First-principles data

| Crystal | Case | Functional | Remark | Result |
|---|---|---|---|---|
| monoclinic ZrO<sub>2</sub>(-111) hydroxylated to 4.5 bridged OH groups/nm² | Zr atom (in C6H18N3Zr; bonded to 3 N, and to 2 O of the surface) of the adsorbed product of the step O-H* + Zr(NMe2)4 → O-Zr(NMe2)3* + HNMe2, surface coverage 0.75 nm⁻² | HSE06 ΔSCF on r2SCAN+rVV10 geometries | its lab check passed, but had no case like this; the product may have lower forms; less sure for a transition metal in a compound | Zr 3d5/2 chemical shift referenced to the substrate's own Zr 3d5/2 line -0.87 eV |
| amorphous SiO<sub>2</sub> surface at a coverage of 4.1 OH per nm² | Zr atom (in a molecule with no bond to the surface; bonded to 3 N and 5 C) of intact adsorbed ZrCp(NMe2)3, surface coverage 0.69 nm⁻² | r2SCAN ΔSCF on r2SCAN+rVV10 geometries | not checked against measurements; one small patch, and a learned potential made the glass; the surface is metastable, as it has a lower form; at best metastable, as a reacted form is lower; less sure for a transition metal in a compound | core-level Zr 3d5/2 binding-energy shift (relative to Zr bonded to 3 N and 5 C in gaseous ZrCp(NMe2)3) 0.87 eV; initial-state part of the Zr 3d5/2 shift (relative to Zr bonded to 3 N and 5 C in gaseous ZrCp(NMe2)3) 1.43 eV; final-state (screening) part of the Zr 3d5/2 shift (relative to Zr bonded to 3 N and 5 C in gaseous ZrCp(NMe2)3) -0.56 eV |